DFT results

- HoCr6Ge6 in Amm2, orthorhombic: DFT (r2SCAN) frequency-pressure slope of the highest phonon mode 5.4 cm-1/GPa, −∂ln ν/∂ln V for the topmost phonon mode 1.31, min. Grüneisen γ (modes ≥ 50 cm-1) 1.01, K0 80 GPa